Calculated properties

crystal  space group  case  theory  remark  formation energy [eV]
GaMnPd2  I4/mmm, #139  neutral Mn_{Pd} defect, 32-atom cell, chemical potentials of the pure elements  SevenNet-l3i5 (machine-learned potential)  -  1.1
IrPdSnZn  I-4m2, #119  neutral Zn_{Ir} defect, 32-atom cell, chemical potentials of the pure elements  SOGGA11  -  1.0
Ca3CoMnO6  R-3c, #167  neutral Co_{Mn} defect, 44-atom cell, chemical potentials of the pure elements  BEEF-vdW  doubtful: it includes the strain energy of another functional's geometry  2.2
Bi2In9Sn  P4/mmm, #123  neutral Sn_{Bi} defect, 24-atom cell, chemical potentials of the pure elements  AM05  doubtful: it includes the strain energy of another functional's geometry  0.1
Pb3Ga3Ge2SbO14  P321  neutral Sb-on-Ga antisite, 46-atom cell, from the pure elements  rSCAN  doubtful: it includes the strain energy of another functional's geometry  2.8
Al8AsP6Sb  Amm2, #38  neutral Sb_{i} defect, 32-atom cell, chemical potentials of the pure elements  LDA  doubtful: it includes the strain energy of another functional's geometry  3.4
BGa3In4P8  P2, #3  neutral O_{i} defect, 32-atom cell, chemical potentials of the pure elements  r2SCAN  -  -2.2
CdHg3Te8Zn4  Pmm2, #25  neutral V_{Te} defect (next to 4 Zn), 32-atom cell, chemical potentials of the pure elements  PET-OMAD-S (machine-learned potential)  -  3.1
ScZnSn  Pnma  neutral Zn-on-Sn antisite, 24-atom cell, from the pure elements  MACE-MPA-0 (machine-learned potential)  -  0.0
AsO6PbV  P312, #149  neutral vanadium self-interstitial, 27-atom cell, chemical potentials of the pure elements  r2SCAN  doubtful: the run may have ended in a false, metastable or unconverged electronic or spin state  -3.1
CdHg2S3  I-4m2, #119  neutral V_{Cd} defect, 30-atom cell, chemical potentials of the pure elements  HSE06  doubtful: it includes the strain energy of another functional's geometry  4.7
Al2CuPt2Ru  P-4m2, #115  neutral Cu_{Pt} defect, 24-atom cell, chemical potentials of the pure elements  vdW-DF2  doubtful: it includes the strain energy of another functional's geometry  1.0
ZrIrGa5  P4/mmm  neutral Ir-on-Ga antisite (12-fold site), 28-atom cell, from the pure elements  PBEsol  -  -1.8
Bi2LaY  R-3m, #166  neutral Li_{i} defect, 28-atom cell, chemical potentials of the pure elements  MACE-MPA-0 (machine-learned potential)  -  0.0
AsIn4P2Sb  Pm, #6  neutral Sb_{In} defect (site 7 of 8), 32-atom cell, chemical potentials of the pure elements  r²SCAN+D4  doubtful: it includes the strain energy of another functional's geometry  2.1
GaAl3As2Sb2  R3m  neutral Ga-on-Sb antisite (next to 3 Al and 1 Ga), 32-atom cell, from the pure elements  rVV10  doubtful: it includes the strain energy of another functional's geometry  1.0